Calculated properties

ScGaO3 (P63/mmc, no. 194), +1.2% (11-20) biaxial strain by r²SCAN -> energy relative to the unstrained cell 3.048 meV/atom, mean in-plane stress, positive in tension 3.708 GPa
LiBeAs (P4/nmm, no. 129), +2% [100] uniaxial strain, lateral dimensions fixed by PET-OMat-S (machine-learned potential) -> energy relative to the unstrained cell 2.681 meV/atom, uniaxial stress, positive in tension 2.806 GPa
Mg4H2O5 (P-3m1, no. 164), uniaxially strained by +1.5% along [1-100] by PET-OMAD-S+D3(BJ) (machine-learned potential) -> energy relative to the unstrained cell 1.489 meV/atom, uniaxial stress, positive in tension 3.749 GPa
beta-PbO (Pbcm), +6.75% shear strain between [001] and [100] by CHGNet 0.3.0+D3(BJ) (machine-learned potential) -> energy relative to the unstrained cell 1.830 meV/atom, shear stress 0.469 GPa
Cs2Zn2Cl3Br3 (P-6m2, no. 187), +1.2% (10-10) biaxial strain by PBE -> energy relative to the unstrained cell 0.684 meV/atom, mean in-plane stress, positive in tension 0.377 GPa
Fe6CoPt (P4/mmm, no. 123), -3% [110] uniaxial strain, lateral dimensions fixed by MACE-MPA-0 (machine-learned potential) -> energy relative to the unstrained cell 9.800 meV/atom, uniaxial stress, positive in tension -8.690 GPa
Ta3WVC5 (Imm2, no. 44), -1% (001) biaxial strain by MACE-MPA-0 (machine-learned potential) -> energy relative to the unstrained cell 4.301 meV/atom, mean in-plane stress, positive in tension -6.541 GPa
Mg2H2O3, 2D sheet, +1.5% equibiaxial in-plane strain by PBEsol -> energy relative to the unstrained cell 2.562 meV/atom, mean in-plane stress, positive in tension 2.686 N/m
Si2GeO6 (C222, no. 21), -1.6% (001) biaxial strain by PBEsol -> energy relative to the unstrained cell 2.892 meV/atom, mean in-plane stress, positive in tension -1.835 GPa
In2Ga2Sb3P (R3m), +3% uniaxial strain along [11-20] by r²SCAN+D4 (remark: doubtful) -> energy relative to the unstrained cell 5.487 meV/atom
CuTaS3 (Pnma, no. 62), -1.2% (001) biaxial strain by PBEsol -> energy relative to the unstrained cell 2.314 meV/atom, mean in-plane stress, positive in tension -1.526 GPa
HfPtSi (Pnma), +1% biaxial strain in the (001) plane by PBEsol -> energy relative to the unstrained cell 3.562 meV/atom, mean in-plane stress, positive in tension 3.558 GPa